- cesium lithium tungstate (#82): DFT (PBEsol) (remark: without LO-TO splitting) highest Γ-point phonon frequency 953 cm^-1
- ordered Ge0.625Si0.375 (#6), +1.2% biaxial strain parallel to (001): DFT (r2SCAN) energy relative to the unstrained structure 3.762 meV atom⁻¹, average in-plane normal stress (+ tensile, − compressive) 2.270 GPa
- Ba2AsI (#166): DFT (r2SCAN) V/N 42 Å3/atom
- lithium niobate-type zinc metagermanate, uniaxially strained by -2% along [11-20]: PET-OMAD-S (machine-learned potential) V/N 9 Å3/atom
- Ba2ScBiO6 (#148), +1% biaxial strain parallel to (0001): mBEEF V/N 15 Å3/atom
- CaAgZn2Al (#44): MACE-MPA-0 (machine-learned potential) E_form -0.2 eV/atom
- InGa3AlN5 (R3m): GFN1-xTB (tight binding) V/N 14 Å3/atom
- Rb2CaMgF6 (Fm-3m): DFT (LDA) E_form -3.6 eV/atom
- Mg2NbN3 (#15): optB86b-vdW calculated lowest direct bandgap 2.010 eV
- Co2Ni3Ag (#123): r²SCAN+SOC calculated band gap 0.0 eV
- defect chalcopyrite HgAl2Se4 (I-4): DFT (PBEsol) E_form -0.7 eV/atom
- Zn2SnS4 (#82), in the unit cell of Zn2SnSe4: DFT (LDA) (remark: without LO-TO splitting) highest Γ-point phonon frequency 315 cm^-1
- SbClBr2 (#1): HSE06+D3(BJ) V/N 33 Å3/atom
- Pd5Au2Cu (I4/mmm): SevenNet-0 (machine-learned potential) incompressibility 163 GPa
- yttrium indium oxide (#62), +1.5% biaxial strain parallel to (001): hybrid DFT (HSE06) longest In bond length in the first coordination shell 2.246 angstrom, perpendicular strain ε⊥ along the (001) normal -1.344 %
- Cd2HgZnSe4 (#8), -0.8% biaxial strain parallel to (001): DFT (r2SCAN) (remark: without LO-TO splitting) highest Γ-point phonon frequency 208 cm^-1
- KBaSF (#129): DFT (LDA) lowest zone-center optical phonon frequency (negative if imaginary) 56.67 cm^-1, direction-averaged optical dielectric constant 3.845, long-wavelength index of refraction (isotropic average) 1.961, birefringence n∥ − n⊥ relative to the optic axis -0.069
- CaMn2Sn2 (#139): SCAN+rVV10 calculated band gap 0.0 eV
- CsRbLi2Te2 (#99): DFT (PBEsol) direction-averaged optical dielectric constant 4.714, long-wavelength index of refraction (isotropic average) 2.171, birefringence n∥ − n⊥ relative to the optic axis -0.101
- Zn2SnSiAs2P2 (P1): DFT (PBEsol) E_form -0.2 eV/atom
- D03 Fe3Ge, +2.4% strain along [111], no Poisson relaxation: DFT (r2SCAN) nearest-neighbor distance averaged over all atoms 2.497 angstrom, shortest Fe–X distance (X in the first shell) 2.496 angstrom, longest Fe bond length in the first coordination shell 2.554 angstrom
- Mg4HfSiO8 (#216): DFT (r2SCAN) lowest zone-center optical phonon frequency (negative if imaginary) 152.5 cm^-1, Tr(κL)/3 at 300 K 8.003 W/(m·K), lattice thermal conductivity (κxx + κyy + κzz)/3 at 300 K with one isotope per element 8.070 W/(m·K)
- HgGa4P4Te (#160), -1.2% biaxial strain parallel to (0001): BLYP near-Fermi-level density of states (DOS, window half-width ≈ 0.2 eV) 0.091 states/eV per atom
- ZrTa3Al2C2 (#156): r²SCAN+rVV10 E_form -0.7 eV/atom